First-principles data

* Co2AsPS2 (Pm): PBEsol alloy formation enthalpy from the Pmn21 parent compounds CoPS and CoAsS 10.91 meV atom⁻¹